Compound	Case	Theory	Remark	¹⁷O C_Q [MHz]	Electric field gradient asymmetry parameter
InGaZnO4 in a low-density amorphous state at 4.75 g/cm³	O atom (bonded to 3 In and 1 Ga at 1.87 to 2.25 Å), pristine structure from quench run 4	DFT-r2SCAN	such values missed their lab check; a learned potential made the glass	2.36	0.69